Computed values

When P2YZr (P4/mmm, tetragonal) is calculated with PBEsol (remark: without LO-TO splitting), the highest-frequency Γ mode without LO–TO splitting is 369 1/cm.
When IrRh6Sc (Fm-3m, cubic) is calculated with PBEsol+SOC, the calculated bandgap energy is 0.00 eV.
We ran LDA on C2GeSi (P-4m2, tetragonal) and found that its cell volume per atom is 10.9 Å^3/atom.
When MgTi5 (P-6m2, hexagonal) (at 5 GPa) is calculated with PBEsol, the cell volume per atom is 16.7 Å^3/atom.
When SrGa2O4 (Pnma) (on the lattice of SrAl2O4) is calculated with r2SCAN, the calculated direct band gap is 4.471 eV.
When AgPdScZn (F-43m, cubic) is calculated with LDA, the electronic DOS in a window of about ±0.2 eV centered on the Fermi energy is 0.544 states/eV per atom and the mean Fermi velocity ⟨v_F⟩ is 6.053 10⁵ m/s.
We ran PBEsol on AsLa6P3Se2 (C2, monoclinic) (+1.6% (100) biaxial strain) and found that its cell volume per atom is 27.6 Å^3/atom.
When Hf3Mg3NiPd5 (Cmm2, orthorhombic) (at 8 GPa) is calculated with HSE12s, the cell volume per atom is 16.1 Å^3/atom.
We ran r2SCAN on Cl6IrLiRb2 (I4/m, tetragonal) (remark: doubtful; without LO-TO splitting) and found that its highest-frequency Γ mode without LO–TO splitting is 334 1/cm.
When SSe2TeZn4 (C2/m, monoclinic) is calculated with PBEsol, the cell volume per atom is 18.9 Å^3/atom.
When CuFeInTi (F-43m, cubic) is calculated with r2SCAN (remark: not the ground state; doubtful), the magnetization M is 0.37 μB per atom.
We ran r2SCAN+rVV10 on sodium nickelate (NaNiO2) (P2_1/c, monoclinic) (+3% shear deformation between [100] and [010]) and found that its calculated bandgap energy is 0.24 eV.
We ran LDA on Nb2Ru (P-3m1, trigonal) (at 6 GPa) and found that its cell volume per atom is 15.5 Å^3/atom.
When CoIrV (P6_3/mmc, hexagonal) (+1.5% (0001) biaxial strain) is calculated with SG4, the electronic DOS in a window of about ±0.2 eV centered on the Fermi energy is 0.709 states/eV per atom, the strain energy E_s is 10.90 meV per atom and the ⟨σ_∥⟩ (tension positive) is 9.450 GPa.
We ran PBEsol on Ni2V (Cmcm, orthorhombic) and found that its electronic DOS in a window of about ±0.2 eV centered on the Fermi energy is 0.859 states/eV per atom, its spin polarization ratio near the Fermi energy is 6.28 %, its Voigt–Reuss–Hill shear modulus is 90.35 GPa, its E_Hill is 239.9 GPa, its largest local magnetic moment (spin contribution) is 0.350 μB and its Hill-averaged Poisson ratio is 0.328.
When RhV (Pm-3m, cubic) is calculated with LDA (remark: doubtful: the cell is unstable against strain in DFT), the elastic tensor component C11 is 121.2 GPa, the elastic tensor component C12 is 311.7 GPa and the elastic tensor component C44 is 93.14 GPa.